Calculated properties

Formula & Functional & Remark & Result & experiment \\
\hline
film of BaSe (100) (Fm$\bar{3}$m) on PbS (100) (Fm$\bar{3}$m) & r2SCAN+rVV10 & - & work of separation 0.484 J/m^2; shortest distance across the interface 3.20 Å; dipole potential step across the interface -0.668 eV & - \\
monolayer PtTeS stacked on monolayer W$_{0.25}$Mo$_{0.75}$Te$_2$ & r2SCAN+rVV10 with HSE06 band edges & unreliable, as it has next to no gap & CBO (PtTeS − W0.25Mo0.75Te2) -1.08 eV & - \\
MgAg (110) (Pm$\bar{3}$m) on a LaLuO$_3$ (100) (Pnma) substrate & r2SCAN+rVV10 with HSE06 band edges & this method failed a lab check: a barrier's change between two metals on one substrate & Schottky barrier height for electrons 2.22 eV; Schottky barrier height for holes 4.34 eV & - \\
ThSiO$_4$ (100) (I4$_1$/amd) covered by Cs$_2$PbCl$_6$ (111) (Fm$\bar{3}$m) & r2SCAN+rVV10 with HSE06 band edges & - & VBO (Cs$_2$PbCl$_6$ − ThSiO$_4$) -0.599 eV; CBO (Cs$_2$PbCl$_6$ − ThSiO$_4$) -4.98 eV & - \\
film of TiRu (100) (Pm$\bar{3}$m) on Cu$_2$ZnGeTe$_4$ (001) (I$\bar{4}$) & r2SCAN+rVV10 & this method failed a lab check: work of separation & work of separation 2.97 J/m^2 & - \\
film of Ga$_2$AsP (100) (P$\bar{4}$m2) [zincblende (110)] on CuInSe$_2$ (110) (I$\bar{4}$2d) & r2SCAN+rVV10 & - & work of separation 1.46 J/m^2; shortest distance across the interface 2.23 Å; dipole potential step across the interface 0.00891 eV & - \\
film of RuAl (111) (Pm$\bar{3}$m) on HfS$_2$ (0001) (P$\bar{3}$m1) & r2SCAN+rVV10 & - & shortest distance across the interface 2.17 Å; dipole potential step across the interface -0.517 eV & - \\
film of As$_2$Se$_3$ (010) (P2$_1$/c) on ZnSe$_2$ (110) (Pa$\bar{3}$) & r2SCAN+rVV10 & - & work of separation 0.345 J/m^2; shortest distance across the interface 3.00 Å; dipole potential step across the interface -0.361 eV & - \\
monolayer MoS$_2$ stacked on monolayer GeS & HSE06 with r2SCAN's spin-orbit shift & - & calculated band gap E$_g$ of GeS 2.38 eV; calculated band gap E$_g$ of MoS$_2$ 2.07 eV & - \\
Si (001) covered by ErSb & r²SCAN & - & interface energy per unit area 1.03 J/m^2 & - \\
Y on Si(111) & r2SCAN with HSE06 band edges & - & Schottky barrier height for electrons 0.0934 eV; Schottky barrier height for holes 1.03 eV & Y on Si: Schottky barrier for electrons = 0.4 eV (n-type), Schottky barrier for holes = 0.7 eV (p-type) \\
Cmc21 Ge2ON2(110) on R-3c NaNO3(10-11) & r2SCAN+rVV10 & - & work of separation 0.847 J/m^2; shortest distance across the interface 1.92 Å; dipole potential step across the interface 1.33 eV & - \\